Simulation summary

[DSH] Ca2H2O2ClBr (space group P3m1): calculated bandgap energy = 7.40 eV